| Crystal | Space group | Case | Theory | Outward shift δz of outer S atoms with respect to mid-slab [Å] |
|---|---|---|---|---|
| Pr3AsS5Cl2(010) | Cc | top layer half a plane of S, then 2 Cl, As, 3 Pr, half a plane of S and 3 S | r²SCAN | 0.20 |